Computed values

Task: estimate the r²SCAN+rVV10 result for GaKSe2 (C2/c).
Answer: C44 8.7 GPa, C55 8.7 GPa, C66 28.6 GPa, C15 0.1 GPa, C25 0.1 GPa and C35 0.0 GPa

Q: What does DFT-r2SCAN give for Cd2La2AsPO2 (P4mm)?
A: The mean Bader atomic volume of lanthanum is 20.3 Å3, the mean Bader atomic volume of cadmium is 19.1 Å3, the mean Bader atomic volume of arsenic is 29.4 Å3, the mean Bader atomic volume of phosphorus is 27.6 Å3 and the mean Bader atomic volume of oxygen is 13.7 Å3.

Q: What does DFT-r2SCAN give for Pt7Sr2 (R-3m)?
A: The unscreened plasma frequency is 3.49 eV, the Fermi-surface rms average of v_F is 4.41 ×10⁵ m/s, the figure of merit ρ_0λ is 19.0 ×10⁻¹⁶ Ω m², the min. plasma freq. is 2.58 eV, the ω_p,max is 3.86 eV and the product of bulk resistivity and mean free path (ρ_0λ) along the optimal axis is 15.9 ×10⁻¹⁶ Ω m².

Task: estimate the DFT-r2SCAN result for Rh3Nb12Ta (Pmmm).
Answer: volume 17.4 Å^3/atom

Task: estimate the DFT-r2SCAN result for La3Mg2Ag3In (Amm2).
Answer: DOS(E_F) 0.90 per eV per atom

Q: What does DFT-r2SCAN give for Th2YP3 (Immm)?
A: The absorption cross section per unit volume of a small sphere in water from 400 to 700 nm is 8.2 μm²/μm³ and the absorption cross section per unit volume of a small sphere in water from 700 to 1350 nm is 21 μm²/μm³.

Q: What does r²SCAN shifted to the HSE06 gap give for CaGeF (R-3m)?
A: The n_∞ is 2.93, the ε_∞ is 8.56, the RI at 589 nm is 3.65, the Δn (long-wavelength limit) is 0.365, the birefringence at a wavelength of 589 nm is 0.456 and the direct optical absorption onset E_onset at 1 μm⁻¹ is 2.13 eV.

Q: What does DFT-r2SCAN give for AgZn2GaSe4 (I-42m)?
A: The valence-band separation E_v1 − E_v2 is 0.00 eV.

Task: estimate the DFT-r2SCAN result for Ta2NbAl2 (P4/mbm).
Answer: density of states at the Fermi level with spin-orbit coupling 0.33 per eV per atom and spin-orbit-corrected cohesive energy E_coh 5.98 eV per atom

Task: estimate the r²SCAN+rVV10 result for Bi5Au2Ca4 (P2/m).
Answer: colour parameter L* 85, CIE a* -2, CIELAB b* 10 and CIELAB chroma C* 10

Task: estimate the DFT-r2SCAN result for Ni4Mg3As4 (Immm).
Answer: bulk modulus B_0 116 GPa

Task: estimate the DFT-r2SCAN result for RhY2Si3 (Fmmm).
Answer: absorption cross section per unit volume of a small sphere in water from 400 to 700 nm 13 μm²/μm³ and absorption cross section per unit volume of a small sphere in water from 700 to 1350 nm 5.7 μm²/μm³